Compound  Symmetry  Method  Result
cubic dizirconium carbide  Fd-3m, no. 227  DFT-r2SCAN  a-axis lattice constant 9.428 Å; density ρ 6.164 g/cm³; mean NN distance 2.295 Å; minimum atomic pair distance r_min 2.295 Å
As2SSe2  P-1, no. 2  rVV10  a-axis lattice constant 3.526 Å; b-axis length 8.774 Å; unit-cell edge length c 9.429 Å